Simulation summary

transition-state theory on rev-vdW-DF2//r2SCAN+rVV10 run on Si(110) surface with each topmost Si atom bonded to one H atom, etch step (*Si)(*SiH)2SiH + NH3(g) → (*Si)(*SiH)SiH(NH2) + *SiH2 (NH3 breaking the Si-Si chain bond), in-plane cell area of 1.25 nm² (remark: r2SCAN+rVV10 missed its lab check on barriers) finished: base-10 logarithm of the reaction rate in s⁻¹ per unoccupied site, starting from the gaseous reactant at 1 Torr and 25 °C = -23.7, base-10 logarithm of the reaction rate in s⁻¹ per unoccupied site, starting from the gaseous reactant at 1 Torr and 250 °C = -12.5, base-10 logarithm of the reaction rate in s⁻¹ per unoccupied site, starting from the gaseous reactant at 1 Torr and 600 °C = -6.3, log base 10 of the per-second reaction rate constant of the adsorbed species at 25 °C = -17.5
LAK on r2SCAN geometries run on amorphous Ga-Zn mixed oxide with a molar Ga-to-Zn ratio of 2:1, Ga atom (bonded to 4 O; 3.99 Å from the defect) at interstitial H (charge -1; as H on metal; nearest metals Ga at 1.6 Å, Ga at 1.9 Å, Ga at 2.6 Å, Zn at 2.7 Å and Zn at 3.2 Å) (remark: such values missed their lab check; a learned potential made the glass; usually not the lowest form at this charge) finished: gallium-71 quadrupolar coupling C_Q = -13.9 MHz
LAK ΔSCF on r2SCAN geometries run on low-density a-InGaZnO4 (ρ = 5.24 g/cm³), O atom (neighbours Zn at 1.91 Å (which has 3 O), Ga at 1.91 Å (3 O), Zn at 1.92 Å (4 O), Zn at 2.11 Å (4 O); 2.74 Å from the defect) at an O vacancy (charge 0; the missing O was bonded to 1 In, 1 Ga and 1 Zn; nearest metals In at 1.4 Å, Ga at 1.4 Å, Zn at 2.6 Å, Zn at 3.4 Å and Zn at 3.5 Å) (remark: not checked against measurements; a learned potential made the glass) finished: O 1s core-level shift (CLS) from the mean O binding energy in the pristine film = 0.34 eV
r2SCAN+rVV10 run on P42/nmc ZrO2 containing 4.69% uncompensated V_O per O site, supercell of Zr32O61, σij = 0 for all components (remark: not checked against measurements) finished: one third of the trace of the optical dielectric tensor = 5.87
r2SCAN+rVV10 run on AlEt3 adsorbed on β-Si3N4(0001) with 6.0 F and 6.0 NH per nm², coverage 0.67 per nm², reacted: split into AlC4H10F (with F from the surface, on F) and C2H5 (on Si), 1 Al-C bond opened (remark: not checked against measurements; counts from the monomer, though the vapour can be largely dimers; other products may be lower) finished: ΔE_ads, reactive, from the gas phase (exothermic < 0) = -1.29 eV
ωB97M-V//ωB97X-D3(BJ) run on gaseous GaEt, name: ethylgallium finished: contribution of carbon 2p atomic orbitals to the molecular orbital that loses an electron on vertical ionization = 37 %, contribution of gallium 4p atomic orbitals to the molecular orbital that loses an electron on vertical ionization = 26 %, contribution of gallium 4s atomic orbitals to the molecular orbital that loses an electron on vertical ionization = 23 %, contribution of hydrogen 1s atomic orbitals to the molecular orbital that loses an electron on vertical ionization = 6 %, contribution from outside the free atoms' occupied shells to the orbital emptied by vertical ionisation = 5 %, RMS radius of the orbital vacated by vertical ionization = 1.9 Å
HISS run on chlorine-on-oxygen substitutional defect in amorphous indium-gallium-zinc oxide (In:Ga:Zn molar ratio of 10:1:1) (remark: a learned potential made the glass; not checked against measurements; some sites trap no further electrons; some of its traps are shallow in r2SCAN, and may ionise in a larger cell) finished: standard deviation of the (+1/-1) charge transition level over sites = 0.47 eV
r2SCAN run on C dangling bond (backed by three Si) with added F near the interface of nitrided SiO2 on the polar faces of 4H-SiC, 1.0 Å into the 4H-SiC from interface 2, the C face, (000-1), of 4H-SiC against nitrided SiO2 (remark: one site in one model; shallow levels aren't counted; a lower structure may be missing) finished: stable charge state across the 4H-SiC band gap = 0.00 e
r2SCAN run on random zinc-blende GaAs0.917Bi0.083 alloy finished: unit-cell edge length a = 5.723 Å, As-Ga bond length (average) = 2.463 Å, Bi-Ga bond length (average) = 2.657 Å
r2SCAN on r2SCAN+rVV10 geometries run on bare Ir(111), surface Ir atom (bonded to 9 Ir, and to Cl of the adsorbate; level with the adsorbate-free surface's top heavy atom; one of 4 alike) beside reacted WOCl4 (split into Cl3OW (on Ir) and Cl (on Ir)), coverage 0.98 per nm² (remark: other products may be lower) finished: initial-state Bader charge of Ir (no core hole) = 0.05 e, final-state Bader charge of Ir, including the core-hole charge = -0.11 e, peak-to-peak variation of the initial-state iridium 4f7/2 shift among like atoms = 0.09 eV
ωB97M-V//r2SCAN+rVV10 run on butanal adsorbed on dried amorphous SiO2, with strained, exposed Si and 1.4 free OH per nm², adsorbed without dissociation, 0.69/nm² (remark: the same calculation in r2SCAN+rVV10 missed its lab check; one small patch, and a learned potential made the glass; the surface is metastable, as it has a lower form; at best metastable, as a reacted form is lower in r2SCAN+rVV10) finished: energy of adsorption, negative when adsorption is favorable = -1.26 eV
PBE0-D3(BJ)//ωB97X-D3(BJ) run on gas-phase electron-impact dissociative ionization e + InFI2 → InFI⁺ + I + 2e (remark: not checked against measurements) finished: thermochemical threshold Eth(0 K) = 10.60 eV
LAK on r2SCAN geometries run on amorphous In-Zn mixed oxide with a molar In-to-Zn ratio of 1:5, O atom (neighbours Zn at 1.96 Å (which has 4 O), Zn at 1.98 Å (4 O), Zn at 1.99 Å (4 O), In at 2.21 Å (4 O); 3.1 Å from the defect) at an O vacancy (charge +1; the missing O was bonded to 1 In and 3 Zn; nearest metals Zn at 2.0 Å, In at 2.0 Å, Zn at 2.3 Å, Zn at 2.4 Å and Zn at 3.6 Å) (remark: a learned potential made the glass; this form is never the stable one in HSE06) finished: integrated s spin density within the atom's PAW sphere = 0.004 electrons, l = 1 projected spin population in the atom's PAW augmentation sphere = 0.046 electrons
B2GP-PLYP-D3(BJ)//ωB97X-D3(BJ) run on the gas-phase dissociative ionization e⁻ + Mo(NtBu)2Cl2 → Mo(NtBu)2Cl⁺ + Cl + 2 e⁻ (remark: not checked against measurements) finished: thermochemical threshold Eth(0 K) = 11.40 eV
rev-vdW-DF2//r2SCAN+rVV10 run on native oxide of Co metal (wurtzite CoO(0001) model, 5.7 bridging OH groups per nm²), tricarbonyl(trimethylenemethane)ruthenium adsorbed on a full inhibitor layer of acetic acid (bound by AcOH + OH* → C2H3O2* + H2O; 5.7 per nm²), less one molecule per cell,, supercell area of 1.40 nm² (remark: not checked against measurements; this method nearly closes the oxide's gap) finished: molecular ΔE_ads (negative for binding) = -0.57 eV
RPBE ΔSCF on r2SCAN+rVV10 geometries run on pristine ruthenium (0001) substrate, surface Ru atom (bonded to H and 9 Ru; level with the adsorbate-free surface's top heavy atom; one of 2 alike) beside the adsorbed product of the step Cu(acac)2 → Cu(acac)* + acac*, θ = 0.99 nm⁻² (remark: its lab check passed, but had no case like this; the product may have lower forms) finished: Ru 3d5/2 core-level binding energy relative to EF (calibrated against one experimental peak) = 279.66 eV, Ru 3d5/2 binding energy shift relative to the substrate peak = -0.34 eV
rev-vdW-DF2 run on Al(C2H5)I* dissociation into AlI* and C2H5* on the Al/Sc-terminated Al3Sc(111) surface (remark: this method missed its lab check) finished: forward activation barrier from the adsorbed reactant = 1.13 eV
r2SCAN+rVV10 run on HfCp2Me2 adsorbed on TiN(111), with a full layer of O in the places of the next N, and H on one O in three, coverage 1.08 per nm², intact (remark: not checked against measurements; an idealized termination) finished: energy of adsorption, negative when adsorption is favorable = -1.02 eV
PBE0-D3(BJ)/SMD//B3LYP-D4 with 12 explicit outer waters run on the aqueous equilibrium [Zn(H2O)6]²⁺ + C6H5N3 ⇌ [Zn(C6H5N3)(H2O)5]²⁺ + H2O, ligand, in any protonation state: benzotriazole (remark: the same calculation in ωB97M-V/SMD missed its lab check; the method's mean absolute error on like measurements is 2.2 log units) finished: common logarithm of the equilibrium binding constant at 25 °C = -0.5
r2SCAN ΔSCF run on metal-insulator-metal stack (amorphous HfO2, TiN(001) electrodes, O excess of 5.2 atoms/nm²), Ti atom (bonded to 2 O at 1.74 to 1.86 Å and 2 N at 1.96 to 2.00 Å; 1.6 Å from the defect's centre; 1.0 Å outside the electrode's outer plane) at a Ti vacancy (in the electrode's outer plane) in a stack (remark: atoms' shifts narrowly missed their lab check; one small model of the interface; the stack has a lower, rebuilt form; atoms move off their sites) finished: change in the same atom's Ti 2p binding energy on introducing the defect = 0.21 eV
ωB97M-V without VV10//ωB97X-D3(BJ) run on gaseous MoCpMe, name: (cyclopentadienyl)(methyl)molybdenum finished: permanent dipole moment = 1.49 D
r2SCAN run on Mg-doped polar orthorhombic HfO2 (Pca2₁) with Mg on 3.12% of cation sites and charge-compensating vacancies on 1.56% of O sites, coherently strained (001) film, -3% biaxial, disorder represented by one Hf31MgO63 quasirandom cell, single ferroelectric domain, 1-axis long, 3-axis parallel to the fluorite-referenced polarization (remark: not checked against measurements) finished: piezoelectric modulus e33 = -0.13 C/m², piezoelectric modulus e31 = -0.56 C/m², piezoelectric modulus e32 = -1.51 C/m², piezoelectric modulus e15 = 0.02 C/m², piezoelectric modulus e24 = 0.83 C/m²
PBE0-D3(BJ)//ωB97X-D3(BJ) run on the gas-phase dissociative electron attachment e⁻ + COBr2 → CBr2 + O⁻ (remark: not checked against measurements) finished: thermochemical threshold Eth(0 K) = 5.96 eV
transition-state theory on r2SCAN+rVV10 run on non-crystalline TiO2, reaction Ti-O + H2O → Ti-OH + H-O of one molecule with one Ti-O bond, local geometry of one bond selected for a low transition state: length 1.88 Å, Ti–O–Ti angles involving it 101° and 127°, 5 O nearest neighbours at the attacked Ti, 3 Ti at the leaving O (remark: not checked against measurements; a learned potential made the glass; other bonds change too; the attacked bond doesn't fully break; no tunnelling or back reaction) finished: log10 prefactor (s⁻¹, incl. ZPE term, 25 °C) = 14.6, log10 prefactor (s⁻¹, incl. ZPE term, 400 °C) = 13.6, log10 prefactor (s⁻¹, incl. ZPE term, 900 °C) = 13.3